Simulation summary

| compound | symmetry | case | functional | result |
|---|---|---|---|---|
| NaP15 | P-1, No. 2 | - | r2SCAN+rVV10 | layer thickness between outermost nuclei 9.85 Å; layer spacing in the crystal 11.31 Å; shortest contact between layers 3.30 Å |
| wurtzite gallium nitride | P63mc, No. 186 | tin–fluorine defect pair (Sn_Ga–F_i) | r²SCAN | transition level above valence band (+1/0) -0.33 eV |
| NbNa3S4 (100) | Fdd2, No. 43 | top layer half a plane of S, then S, S, NaS, Na, NaNb, NaNb, Na, NaS, S, S, S, 2 S, S, Na, Nb, Na4S2, Nb, Na, S, 2 S, S, S, S, NaS, Na, NaNb, NaNb, Na, NaS, S, S, S, 2 S and S, from the bulk band edges | r²SCAN | ionization energy 6.57 eV |
| Ca3Ga4Ge2 | C2/m | (001) surface, ending in Ga over Ca | r²SCAN | outer atoms move out from slab middle (Ga) 0.10 Å |
| Ni4MgO8 (01-12) | R-3m, No. 166 | top layer O, then Ni2O2, from the bulk band edges | HSE06 | electron affinity 5.40 eV |
| LaCu13 | Fm-3c | (111) surface, ending in half a plane of Cu over 3 Cu and Cu | r²SCAN | work function 4.38 eV |
| AlZn3Ba4 (011) | Pmm2, No. 25 | top layer 2 Ba, then ZnAl and, on the other side, top layer 2 Ba, then 2 Zn | r²SCAN | mean surface energy 0.52 J/m²; mean tensile surface stress averaged over directions 0.6 N/m |
| Co5La (010) | Imma, No. 74 | top layer LaCo, then Co | r²SCAN | work function 2.75 eV |